Formula; Symmetry; Theory; Lowest q = 0 optical phonon frequency ν_opt (minus sign if imaginary) [cm^-1]; Mean electronic dielectric constant ε∞; Long-wavelength index of refraction (isotropic average)
Mg3CdZn2S6; P3m1; GGA-PBE; 31.20; 4.943; 2.223